Q: What does rMS-RPBEl give for Cu2EuGe2 in Fmmm?
A: The net magnetic moment μ is 1.35 μ_B/atom.

Task: estimate the r²SCAN result for Ni3Rh(100) surface in I4/mmm (7.1 Å film).
Answer: net magnetic moment μ 0.86 μ_B/atom

Task: estimate the r2SCAN+D3(BJ) result for Cu2Ge3O8(100) surface in C2/m (9.6 Å film) (remark: not the ground state).
Answer: net magnetic moment μ 0.15 μ_B/atom

Q: What does r²SCAN give for MnScSi(100) surface in P4/nmm (3.7 Å film)?
A: The net magnetic moment μ is 1.04 μ_B/atom.

Task: estimate the r²SCAN result for Ni3Mn in I4/mmm.
Answer: net magnetic moment μ 1.42 μ_B/atom
Experimentally, Ni0.75Mn0.25 (Pm-3m) has a saturation moment per atom of 1.02 μB (atomically ordered).

Q: What does HSE give for NiWO4 in P2/c (remark: not the ground state)?
A: The net magnetic moment μ is 0.33 μ_B/atom.

Q: What does GGA-PBEsol give for the (001) surface of MnPd4 in I4/m (3.9 Å film) (remark: not the ground state)?
A: The net magnetic moment μ is 0.96 μ_B/atom.

Q: What does HSE give for Al3Pd2Co(110) surface in P4/mmm (4.1 Å film)?
A: The net magnetic moment μ is 0.32 μ_B/atom.

Q: What does r²SCAN give for a slab model of the (101) surface of Mn3N2 (about 11 Å thick) (remark: not the ground state)?
A: The net magnetic moment μ is 1.97 μ_B/atom.

Task: estimate the r²SCAN result for a slab model of the (100) surface of CoIr3 (about 8 Å thick, with Ni for the outermost Co).
Answer: net magnetic moment μ 0.60 μ_B/atom

Q: What does HISS give for AlCu6Co in R-3m?
A: The net magnetic moment μ is 0.24 μ_B/atom.

Q: What does MVS give for IrNi3Cu2 in P-3m1 (remark: doubtful)?
A: The net magnetic moment μ is 0.56 μ_B/atom.

Q: What does HSE give for the (001) surface of Hf2CrN3 in Immm (4.6 Å film)?
A: The net magnetic moment μ is 0.63 μ_B/atom.

Q: What does r²SCAN give for SnIr2U2 in P4/mbm?
A: The net magnetic moment μ is 0.68 μ_B/atom.

Task: estimate the vdW-DF-cx result for CrBr2 in P4_2/mnm.
Answer: net magnetic moment μ 1.33 μ_B/atom

Q: What does GGA-PBEsol give for a slab model of the (110) surface of Ni4Pd (about 9 Å thick ({100} on the underlying cubic axes), with Au for the outermost Pd)?
A: The net magnetic moment μ is 0.57 μ_B/atom.

Q: What does HSE give for Tb2B2C3 in Cmmm?
A: The net magnetic moment μ is 1.73 μ_B/atom.

Task: estimate the mBEEF result for VMg5O6(010) surface in C2/m (4.5 Å film).
Answer: net magnetic moment μ 0.18 μ_B/atom

Task: estimate the GGA-PBEsol result for Co2Ag2Cu in C2/m.
Answer: net magnetic moment μ 0.66 μ_B/atom

Task: estimate the r²SCAN result for the (100) surface of MgMnCu2S4 in I-42m (5.3 Å film).
Answer: net magnetic moment μ 0.38 μ_B/atom

Task: estimate the GGA-PBEsol result for the (100) surface of VFePtPd in I-4m2 (5.6 Å film) (remark: doubtful).
Answer: net magnetic moment μ 0.25 μ_B/atom

Task: estimate the GGA-PBEsol result for rhombohedral DyOF(0001) surface (12.6 Å film).
Answer: net magnetic moment μ 1.67 μ_B/atom

Task: estimate the GGA-PBEsol result for double perovskite RhZnLa2O6(010) surface (5.7 Å film).
Answer: net magnetic moment μ 0.10 μ_B/atom

Q: What does r2SCAN+rVV10 give for the (110) surface of Ti2CrIr in Fm-3m (6.4 Å film)?
A: The net magnetic moment μ is 0.64 μ_B/atom.